Simulation summary

- Ag3Au2Sn [Fddd]: r²SCAN, intrinsic part, bands filled at 300 K spin Hall conductivity in r2SCAN with the spin along its own flow 109 ħ/e S/cm, spin Hall conductivity in r2SCAN 220 ħ/e S/cm
- V2WMo [Fm-3m]: r²SCAN, intrinsic part, bands filled at 300 K spin Hall conductivity in r2SCAN with the spin along its own flow 0 ħ/e S/cm, spin Hall conductivity in r2SCAN -426 ħ/e S/cm
- tetragonal AlZn₂Ti [#123]: r²SCAN, intrinsic part, bands filled at 300 K (remark: two meshes differ by 28) spin Hall conductivity in r2SCAN with the spin along its own flow 8 ħ/e S/cm
- orthorhombic Nb₂NaO₄ [#57]: r²SCAN, intrinsic part, bands filled at 300 K (remark: without its moments) spin Hall conductivity in r2SCAN with the spin along its own flow 4 ħ/e S/cm, spin Hall conductivity in r2SCAN 5 ħ/e S/cm
- Hf2Ge [I4/mcm]: r²SCAN, intrinsic part, bands filled at 300 K spin Hall conductivity in r2SCAN with the spin along its own flow 97 ħ/e S/cm, spin Hall conductivity in r2SCAN -233 ħ/e S/cm
- MgAuGa [P-62m]: r²SCAN, intrinsic part, bands filled at 300 K spin Hall conductivity in r2SCAN with the spin along its own flow 129 ħ/e S/cm, spin Hall conductivity in r2SCAN 349 ħ/e S/cm
- ScZrBi [I4/mmm]: r²SCAN, intrinsic part, bands filled at 300 K spin Hall conductivity in r2SCAN with the spin along its own flow 69 ħ/e S/cm, spin Hall conductivity in r2SCAN 21 ħ/e S/cm
- α-Ta5Si3 [I4/mcm]: r²SCAN, intrinsic part, bands filled at 300 K spin Hall conductivity in r2SCAN with the spin along its own flow 248 ħ/e S/cm, spin Hall conductivity in r2SCAN -986 ħ/e S/cm